{"formula": "Ga₃Al₄P₃Sb₄", "sg": "Cm, monoclinic", "case": "Va_Sb× center (site 1 of 4), 42-atom host supercell, chemical potentials taken from the elemental phases", "xc": "BLYP", "remark": "doubtful: it includes the strain energy of another functional's geometry", "formation enthalpy [eV]": 1.85}
{"formula": "Ba3In2Bi4", "case": "(010) film, about 7 Å thick (on the ordered crystal's own axes)", "xc": "WC", "theoretical Eg [eV]": 0.29}
{"formula": "(112̄0)-oriented MgPb₂SSe₂ surface", "sg": "P3m1, trigonal", "case": "10.2 Å slab", "xc": "DFT-r2SCAN", "E_vac − E_VBM [eV]": 5.01}
{"formula": "MgIn2VO6", "sg": "R3", "case": "neutral V-on-Mg antisite, 40-atom cell, from the pure elements", "xc": "DFT-r2SCAN", "remark": "doubtful: the run may have ended in a false, metastable or unconverged electronic or spin state", "formation enthalpy [eV]": 0.30}
{"formula": "La₂Ni₂In", "sg": "P4/mbm, tetragonal", "xc": "WC", "DOS near EF (about ±0.2 eV) [states/eV per atom]": 0.704}
{"formula": "GeI₂", "sg": "R3̄m, rhombohedral", "case": "isolated sheet, 2-layer-thick film", "xc": "r²SCAN+rVV10", "E_vac − E_VBM [eV]": 5.97}
{"formula": "(100)-oriented Ir₂CoZn surface", "sg": "I4̄m2, tetragonal", "case": "5.5 Å slab", "xc": "HSE12s", "remark": "doubtful", "work function Φ [eV]": 4.74}
{"formula": "SrAgCrSe3", "sg": "P21/m", "xc": "DFT-r2SCAN", "a-axis length [angstrom]": 7.667, "cell parameter along the b axis [angstrom]": 3.992, "lattice parameter c [angstrom]": 9.316, "∠(a, c) of the conventional cell [°]": 107.1}
{"formula": "Na₂LaYTe₄", "sg": "P2/m, monoclinic", "xc": "DFT-HSE06", "theoretical Eg [eV]": 1.89}
{"formula": "LaY₃In₂", "case": "film with its surfaces parallel to the (110) planes, thickness ≈ 9 Å, indexed as {10-10} in the underlying hexagonal cell", "xc": "MS-PBEl", "work function Φ [eV]": 3.36}
{"formula": "MoRu4Al3", "sg": "P4/mmm", "case": "neutral Mo vacancy, 32-atom cell, from the pure elements", "xc": "DFT-HSE06", "remark": "doubtful: it includes the strain energy of another functional's geometry", "formation enthalpy [eV]": 5.03}
{"formula": "Ti₄P₃", "sg": "I4̄3d, cubic", "case": "As_P center, 1 of 12 replaced", "xc": "DFT-PBEsol", "DOS near EF (about ±0.4 eV) [states/eV per atom]": 0.693}
{"formula": "Y₃Co₇Ni₂", "sg": "C2/m, monoclinic", "xc": "DFT-r2SCAN", "a-axis length [angstrom]": 8.533, "cell parameter along the b axis [angstrom]": 4.926, "lattice parameter c [angstrom]": 8.742}
{"formula": "Ag₂CdSnTeS₂Se", "sg": "Cm, monoclinic", "xc": "M06-2X", "theoretical Eg [eV]": 3.29}
{"formula": "Co₃Ag", "sg": "Pmmn, orthorhombic", "xc": "WC", "theoretical Eg [eV]": 0.00}
{"formula": "AlSb", "sg": "Pa3̄, cubic", "case": "Hg_Al center, 1 of 16 replaced", "xc": "LAK", "remark": "doubtful: it includes the strain energy of another functional's geometry", "ΔE_sub [eV]": 1.14}
{"formula": "SrMgPdAg", "sg": "R3m", "case": "(11-20) surface, 4.6 Å film", "xc": "DFT-PBEsol", "DOS near EF (about ±0.2 eV) [states/eV per atom]": 0.394}
{"formula": "Li8N2Te", "sg": "I41md", "case": "As substituting for N, 1 in 8", "xc": "MS-PBEl", "remark": "doubtful: it includes the strain energy of another functional's geometry", "ΔE_sub [eV]": -0.40}
{"formula": "Mg3TaIr4", "sg": "P4/mmm", "case": "neutral Mg-on-Ta antisite, 32-atom cell, from the pure elements", "xc": "DFT-PBEsol", "formation enthalpy [eV]": 1.99}
{"formula": "Hf₄TiW", "sg": "Amm2, orthorhombic", "xc": "r²SCAN-L", "DOS near EF (about ±0.4 eV) [states/eV per atom]": 1.268, "excess enthalpy over a mechanical mixture of Cmmm Ti₅W and Cmmm Hf₅W [meV/atom]": 30.52}
{"formula": "(100)-oriented VMoTaO₆ surface", "sg": "P4̄2₁m, tetragonal", "case": "4.8 Å slab", "xc": "DFT-r2SCAN", "remark": "doubtful: differences from other cells or methods may come from unequal k-meshes, smearings or other settings", "max. atomic spin moment ms [Bohr magnetons]": 1.343}
{"formula": "(101̄1)-oriented FeNi₆ surface", "sg": "R3̄, rhombohedral", "case": "12.3 Å slab", "xc": "HLE17", "magnetic moment [μB/atom]": 0.92}
{"formula": "Hg₄AgPd₄", "sg": "I4/mmm, tetragonal", "xc": "MACE-MPA-0 (machine-learned potential)", "remark": "doubtful: the cell and its end members may not have kept one structure", "excess enthalpy over a mechanical mixture of I4/mmm Hg₄Ag₅ and I4/mmm Hg₄Pd₅ [meV/atom]": -5.022}
{"formula": "(101)-oriented Sc₅PtAu₄ surface", "sg": "P4/mmm, tetragonal", "case": "6.6 Å slab", "xc": "r²SCAN+SOC", "work function Φ [eV]": 3.47}
{"formula": "W2SeTe3", "sg": "P2/m", "xc": "r²SCAN+rVV10", "E_form [eV per atom]": -0.20}
{"formula": "Ti2MoAl5", "sg": "P4/mmm", "xc": "DFT-r2SCAN", "a-axis length [angstrom]": 3.869, "lattice parameter c [angstrom]": 8.240}
{"formula": "Mg₇Sb", "sg": "P6̄m2, hexagonal", "case": "Va_Mg× center (site 3 of 3), Mg-rich limit, 48-atom supercell", "xc": "DFT (LDA)", "remark": "doubtful: it includes the strain energy of another functional's geometry", "formation enthalpy [eV]": 0.65}
{"formula": "NaBS2", "sg": "R-3c", "case": "Pb substituting for Na, 16.7% Pb", "xc": "DFT-HSE06", "theoretical max. energy gap near EF [eV]": 2.824, "M_tot per cell [Bohr magnetons]": 1, "max. atomic spin moment ms [Bohr magnetons]": 0.153}
{"formula": "Cu2HgBr3I", "sg": "P1", "case": "neutral Br-on-I antisite, 35-atom cell, from the pure elements", "xc": "DFT-PBEsol", "formation enthalpy [eV]": -0.08}
{"formula": "Ca2Ni6CuAg3", "sg": "Imm2", "xc": "PET-OMat-S (machine-learned potential)", "B0 [GPa]": 105}
{"formula": "Na₂TlInS₄", "sg": "P2/m, monoclinic", "case": "Zn_Tl center, 1 of 4 replaced", "xc": "DFT-r2SCAN", "a-axis length [angstrom]": 6.717, "cell parameter along the b axis [angstrom]": 3.779, "lattice parameter c [angstrom]": 7.042, "average nearest-neighbor distance at the 6-coordinate dopant site [angstrom]": 2.587, "change in cell volume per atom [%]": -1.940}
{"formula": "ZrAg2", "sg": "I4/mmm", "case": "Ti substituting for Zr, 1 in 9", "xc": "DFT-r2SCAN", "DOS near EF (about ±0.4 eV) [states/eV per atom]": 0.430, "spin polarization near the Fermi level [%]": -7.05, "M_tot per cell [Bohr magnetons]": 1.966, "max. atomic spin moment ms [Bohr magnetons]": 1.158}